Computed values

## rhombohedral Ba-Cu compound Ba3Cu4 in R-3m
rev-vdW-DF2 results
ΔH_f: -0.10 eV per atom

## Zr6GeN2Te in Pmmn
PBEsol results
ΔH_f: -1.27 eV per atom

## rhombohedral iridium platinum phosphide (Ir3Pt5P3) in R3m
r2SCAN results
ΔH_f: -0.32 eV per atom

## orthorhombic scandium zirconium nitride (ScZr2N3) in Pnma
r2SCAN results
ΔH_f: -2.05 eV per atom

## cubic lutetium zirconium carbide (Lu3Zr13C14) in Pm-3m
r2SCAN results
ΔH_f: -0.87 eV per atom

## monoclinic aluminum tantalum vanadium oxide (Al2TaV3O13) in C2/m
r2SCAN results
ΔH_f: -2.79 eV per atom

## orthorhombic hafnium ruthenium silicide (Hf3RuSi3) in Cmcm
r2SCAN results
ΔH_f: -0.89 eV per atom

## monoclinic copper diselenite (CuSe2O5) in C2/c
r2SCAN+U+rVV10 results
ΔH_f: -0.85 eV per atom

## monoclinic cesium bismuth oxide (Cs2Bi4O11) in C2/m
r2SCAN results
ΔH_f: -1.10 eV per atom

## hexagonal LiPb3SiSe4Br3 in P63
HSE06 results
ΔH_f: -0.88 eV per atom

## triclinic Cu12AsSe5 in P1
PBEsol results
ΔH_f: -0.05 eV per atom

## tetragonal magnesium vanadium oxide (MgV2O4) in I41/amd
r2SCAN results
ΔH_f: -2.77 eV per atom

## trigonal Bi2SbTe3 in P-3m1
r2SCAN+rVV10 results
ΔH_f: -0.22 eV per atom

## B3 silver(I) chloride
r2SCAN+rVV10 results
ΔH_f: -0.58 eV per atom
experiment: AgCl (Fm-3m): formation enthalpy = -127.1 kJ/mol (298 K)

## tetragonal Hf3SnSi4O16 in P-4m2
r2SCAN results
ΔH_f: -3.16 eV per atom

## triclinic copper scandium titanium oxide (CuScTi11O24) in P-1
r2SCAN+U results
ΔH_f: -3.20 eV per atom

## γ′-TaCo3
r2SCAN results
ΔH_f: -0.08 eV per atom

## orthorhombic strontium scandate (SrSc2O4) in Cmcm
r2SCAN results
ΔH_f: -3.63 eV per atom

## TmV17B36 in Pmmm
r2SCAN results
ΔH_f: -0.77 eV per atom

## cubic ruthenium aluminum silicide (Ru4AlSi3) in Im-3m
PBEsol results
ΔH_f: -0.74 eV per atom

## hexagonal rubidium scandium oxide (Rb4Sc3O6) in P-62m
r2SCAN+rVV10 results
ΔH_f: -2.72 eV per atom

## Mg6Ni16Si7 in Fm-3m
r2SCAN results
ΔH_f: -0.53 eV per atom

## orthorhombic nickel iron sulfide (Ni2FeS3) in Imm2
r2SCAN results
ΔH_f: -0.47 eV per atom

## orthorhombic bismuth titanium oxide (Bi2TiO5) in Cmc21
r2SCAN results
ΔH_f: -2.08 eV per atom

## orthorhombic niobium ruthenium boride (NbRuB) in Pmma
r2SCAN results
ΔH_f: -0.63 eV per atom

## orthorhombic hafnium telluride (HfTe6) in Cmcm
r2SCAN+D4 results
ΔH_f: -0.39 eV per atom

## orthorhombic lithium titanium nitride (Li2TiN2) in Ibca
r2SCAN results
ΔH_f: -1.25 eV per atom

## monoclinic NaTeO3F in P21/c
r2SCAN+rVV10 results
ΔH_f: -1.65 eV per atom

## orthorhombic strontium niobium oxide (SrNb8O14) in Pbam
r2SCAN results
ΔH_f: -2.77 eV per atom

## monoclinic CuAlGeSiP4 in Pc
r2SCAN results
ΔH_f: -0.33 eV per atom

## monoclinic silver tin fluoride (Ag2SnF8) in C2/m
r2SCAN results
ΔH_f: -1.91 eV per atom

## CoSi3P3 in Cm
r2SCAN results
ΔH_f: -0.31 eV per atom